First-principles data

fifth transition state in the aqueous cleavage of the Si-Si bond of Si(NH2)3-SiH3 (a cluster model of silicon-rich nitride) by HF, 3 further explicit waters, etchant at 1 mol/L, associative path; at this point: Si-Si breaks by B3LYP-D4/C-PCM → distance between the central Si and the leaving Si 3.123 Å, unsigned wavenumber of the imaginary mode 179 1/cm
third transition state in the aqueous cleavage of the Si-Si bond of SiF-Si at a corner of a ten-atom cage cut from silicon and capped with H, as on a (111) face (a cluster model of silicon) by OH⁻, 3 further explicit waters, etchant at 1 mol/L, associative path; at this point: H transfer by B3LYP-D4/C-PCM → distance between the central Si and the leaving Si 4.122 Å, unsigned wavenumber of the imaginary mode 716 1/cm
solute Si(OSiH3)2(SiH3)-SiH3 in liquid H2O, prior to attack on the bond marked by the dash by B3LYP-D4/C-PCM → distance between the central Si and the leaving Si 2.352 Å
second intermediate in the aqueous cleavage of the Si-Si bond of Si(OH)-Si at a corner of a ten-atom cage cut from silicon and capped with H, as on a (111) face (a cluster model of silicon) by F⁻, 3 further explicit waters, etchant at 1 mol/L, associative path; at this point: with the bond broken and a new group on the center by B3LYP-D4/C-PCM → distance between the central Si and the leaving Si 3.888 Å, new-bond length d(Si–F) 1.658 Å, angle subtended at the central atom by the added group and the leaving group 176 degrees
intermediate in the aqueous cleavage of the Si-Si bond of SiH(SiH3)2-SiH3 (a cluster model of silicon) by H2F3⁻, 3 further explicit waters, etchant at 1 mol/L, associative path; at this point: adduct by B3LYP-D4/C-PCM → distance between the central Si and the leaving Si 2.466 Å, new-bond length d(Si–F) 1.954 Å, angle subtended at the central atom by the added group and the leaving group 176 degrees
third transition state in the aqueous cleavage of the Si-Si bond of Si(SiH3)(OH)F-SiH3 (a cluster model of silicon) by HF, 3 further explicit waters, etchant at 1 mol/L, associative path; at this point: H transfer by B3LYP-D4/C-PCM → distance between the central Si and the leaving Si 4.361 Å, unsigned wavenumber of the imaginary mode 368 1/cm
third transition state in the aqueous cleavage of the Si-Si bond of SiF3-Si(SiH3)3 (a cluster model of silicon) by water, 3 further explicit waters, in pure water, associative path; at this point: 3 H transfers by B3LYP-D4/C-PCM → distance between the central Si and the leaving Si 3.931 Å, unsigned wavenumber of the imaginary mode 244 1/cm
intermediate in the aqueous oxidation of the Si-Si bond of Si(SiH3)2(OH)-SiH3 (a cluster model of silicon) by HO2⁻, 4 further explicit waters, etchant at 1 mol/L, multistep oxidation; at this point: adduct by B3LYP-D4/C-PCM → distance between the central Si and the leaving Si 2.368 Å
second transition state in the aqueous cleavage of the Si-Si bond of SiH2(OH)-SiH(SiH3)2 (a cluster model of silicon) by water, 3 further explicit waters, in pure water, direct path with no adduct; at this point: H transfer by B3LYP-D4/C-PCM → distance between the central Si and the leaving Si 4.538 Å, unsigned wavenumber of the imaginary mode 930 1/cm
first intermediate in the aqueous cleavage of the Si-Si bond of SiH2(OH)-Si(GeH3)3 (a cluster model of SiGe) by F⁻, 3 further explicit waters, etchant at 1 mol/L, associative path; at this point: adduct by B3LYP-D4/C-PCM → distance between the central Si and the leaving Si 2.371 Å, new-bond length d(Si–F) 1.863 Å, angle subtended at the central atom by the added group and the leaving group 89 degrees
second transition state in the aqueous oxidation of the Si-Si bond of SiH2(OH)-Si(SiH3)2GeH3 (a cluster model of SiGe) by HO2⁻, 3 further explicit waters, etchant at 1 mol/L, multistep oxidation; at this point: Si-O forms, Si-Si breaks, O-O breaks and H transfer by B3LYP-D4/C-PCM → distance between the central Si and the leaving Si 2.538 Å, unsigned wavenumber of the imaginary mode 310 1/cm
the first transition state in the aqueous cleavage of the Si-Si bond of SiH(GeH3)2-SiH3 (a cluster model of SiGe) by HF2⁻, 3 further explicit waters, etchant at 1 mol/L, associative path; at this point: Si-F forms and 2 H transfers by B3LYP-D4/C-PCM → distance between the central Si and the leaving Si 2.337 Å, unsigned wavenumber of the imaginary mode 160 1/cm, Si···F distance for the bond being formed 2.175 Å, angle θ between the incipient bond and the bond to the leaving group (LG) 86 degrees
first intermediate in the aqueous cleavage of the Si-Si bond of Si(OH)3-SiH3 (a cluster model of silicon) by HF2⁻ with NH4⁺, 3 further explicit waters, etchant at 1 mol/L, its parts already together, associative path; at this point: adduct by B3LYP-D4/C-PCM → distance between the central Si and the leaving Si 2.357 Å, new-bond length d(Si–F) 1.776 Å, angle subtended at the central atom by the added group and the leaving group 87 degrees
second transition state in the aqueous cleavage of the Si-Si bond of Si(OSiH3)2(SiH3)-SiH3 (a cluster model of silicon under its native oxide) by F⁻, 3 further explicit waters, etchant at 1 mol/L, associative path; at this point: Si-Si breaks by B3LYP-D4/C-PCM → distance between the central Si and the leaving Si 3.138 Å, unsigned wavenumber of the imaginary mode 59 1/cm
second transition state in the aqueous cleavage of the Si-Si bond of Si(SiH3)(OH)2-SiH3 (a cluster model of silicon) by HF, 3 further explicit waters, etchant at 1 mol/L, associative path; at this point: Si-Si breaks and 2 H transfers by B3LYP-D4/C-PCM → distance between the central Si and the leaving Si 3.378 Å, unsigned wavenumber of the imaginary mode 51 1/cm
intermediate in the aqueous oxidation of the Si-Si bond of Si(GeH3)2(OH)-SiH3 (a cluster model of SiGe) by H2O2, 3 further explicit waters, etchant at 1 mol/L, multistep oxidation; at this point: adduct by B3LYP-D4/C-PCM → distance between the central Si and the leaving Si 2.350 Å